Simulation summary

[r²SCAN] MnFe2Co8Ni (space group No. 35), neutral Co vacancy (next to 11 Co and 1 Ni), 36-atom cell, from the pure elements (remark: doubtful: the cells may differ in a second way, such as a distortion that only some of them made, so their differences needn't come from the stated change): defect formation energy = 1.75 eV
[HSE] AgBrCl, neutral Cl vacancy in a sheet, 36-atom cell, from the pure elements (remark: doubtful: it includes the strain energy of another functional's geometry): defect formation energy = 0.17 eV
[MACE-MPA-0 (machine-learned potential)] TiFe6Sn6 (space group P6/mmm), neutral Sn vacancy (site 1 of 3), 39-atom cell, from the pure elements (remark: not the ground state): defect formation energy = 1.63 eV
[HSE] CaRuPtSi2 (space group No. 119), neutral Ca on the Pt site, 25-atom cell, from the pure elements (remark: doubtful: it includes the strain energy of another functional's geometry): defect formation energy = 5.43 eV